DFT results

HSE06 gives AgBiCu in No. 216 an atomic volume of 21.3 Å3/atom.
PET-MAD-S 1.6 (machine-learned potential) predicts that HfN₂Ti₂Zr in No. 6 has an atomic volume of 13.9 Å3/atom.